compound; symmetry; system; method; remark; result; measured
Zr4GeC2S (11-20) surface; P-6m2; 8.4 Å film; r²SCAN+D3(BJ); -; calculated band gap 0.00 eV; -
Mg3Pt3Al2; P6_3/mcm; Mg_Pt^0 defect, 32-atom cell, from the pure elements; PET-OMAD-S (machine-learned potential); -; formation energy 1.91 eV; -
BaLaAu2Sn2 (11-20) surface; P-3m1; 4.8 Å film; HSE; -; density of states within about 0.2 eV of the Fermi level 0.701 states/eV per atom; -
Y2Zr2N3; C2/m; -; r²SCAN; -; formation energy -1.69 eV per atom; -
Ir5ZnAl4; P4/mmm; Si substituting for Al (8-fold site), 1 in 16; r²SCAN; -; "lattice constant a 2.991 Å; lattice constant c 14.97 Å; mean distance from the doped site to its 8 nearest neighbours 2.548 Å; change in volume per atom -0.142 %"; -
famatinite-type Cu3SbSe4; -; Rh_Sb defect, 1 in 4; GGA-PBEsol; -; substitution energy 0.31 eV; -
SiSSe; C2/m; As_S defect, 6.25% As; TASK; -; "net spin moment of the cell 1.006 μB; largest spin moment on one atom 0.412 μB"; -
RhClI2; C2/m; two-dimensional (2D) nanosheet, 1 layer; DFT-LDA; -; ionization energy 5.62 eV; -
SrPt2Ge; P63/mmc; (10-10) surface, 7.5 Å film; r²SCAN+SOC; doubtful: it includes the strain energy of another functional's geometry; surface energy 1.34 J/m²; -
YZrSe3; P21/m; (010) surface, 3.8 Å film; HSE; doubtful: it includes the strain energy of another functional's geometry; surface energy 0.36 J/m²; -
Ga4AlAs5 (100) surface; I-4; 18.0 Å film; r²SCAN; -; ionization energy 4.67 eV; -
Al3In5O12; Imm2; -; HSE; -; formation energy -1.96 eV per atom; -
TmAl3B4O12; R32; N_O defect (site 1 of 3), 1 in 24; r²SCAN+SOC; doubtful; "net spin moment of the cell 4.774 μB; largest spin moment on one atom 1.817 μB; largest orbital moment on one atom, in size 0.986 μB"; -
ZrInTe; I4/mmm; -; r²SCAN; -; volume 24.2 Å³ per atom; -
SrY4Se5; C2/m; -; HSEsol; -; calculated band gap 0.00 eV; -
Zr4Pt2Pd2Al3Ga; Imm2; -; GGA-PBEsol; -; volume 16.8 Å³ per atom; -
CoPtF6; P-31c; V_Pt^0 defect, 48-atom cell, from the pure elements; HSE; doubtful: it includes the strain energy of another functional's geometry; formation energy 6.13 eV; -
Pb5Sn3S4Se4; Pmm2; -; rev-vdW-DF2; doubtful: it includes the strain energy of another functional's geometry; formation energy -0.56 eV per atom; -
Mg2Pt4AlSi3; P-4m2; Pt_Si^0 defect (8-fold site), 40-atom cell; r²SCAN; -; "mean outward shift of the defect site's first shell of neighbours 0.162 Å; largest shift of a host atom 0.465 Å"; -
rutile PbO2; -; lead-site vanadium, 1 in 8; DFT-LDA; -; "calculated widest gap near the Fermi level 0.202 eV; calculated gap between filled and empty levels 0.000 eV"; undoped PbO2 (β, P42/mnm): optical gap = 1.7 eV
Co2Pt7; Fmmm; -; GGA-PBEsol; -; volume 14.2 Å³ per atom; -
BaScAs (101) surface; P4/nmm; 4.0 Å film; BEEF-vdW; doubtful: it includes the strain energy of another functional's geometry; surface energy 0.64 J/m²; -
MnAu2Ga; Fm-3m; neutral Mn-on-Au antisite, 32-atom cell; GGA-PBEsol; -; "density of states within about 0.4 eV of the Fermi level 0.475 states/eV per atom; spin polarisation near the Fermi level -24.40 %; net spin moment of the cell 33.93 μB; largest spin moment on one atom 3.866 μB"; -
SrScSb; I4/mmm; Zr_Sc defect, 1 in 10; HISS; -; density of states within about 0.4 eV of the Fermi level 0.683 states/eV per atom; -